Zr₂SrPbO₆ (Cm) was studied in r2SCAN (remark: doubtful: it includes the strain energy of another functional's geometry), where its energy relative to the Amm2 phase equals -3.36 meV per atom.
Within PBE, Li₂BaSe₂ (I4/mmm) is found to have an average volume per atom of 23.3 Å3/atom.
Within PBEsol, VZrSe₄ (Pc) is found to have a formation energy of -0.86 eV/atom.
Within PET-OMat-S (machine-learned potential), NiTlCs₂F₆ (Fm-3m) (at p = 15 GPa) is found to have an average volume per atom of 15.2 Å3/atom.
Within PBEsol, titanium (P6/mmm) is found to have a DOS within ~0.2 eV of EF of 0.984 states/eV per atom.
Within PBE, YNi4Ga4Al4 (I4/mmm) is found to have a net magnetization of 0.00 μ_B/atom.
Within PBE, AgBiO2 (R-3m) (remark: doubtful: the gap is so narrow that the bands may be crossed or inverted) is found to have a calculated Eg (direct) of 1.087 eV.
Ni₂PbO₃ (Cmmm) was studied in PET-OMat-S (machine-learned potential) (remark: doubtful: it relaxed to a cell whose proportions differ from the given one's by over 8%), where its average volume per atom equals 13.8 Å3/atom.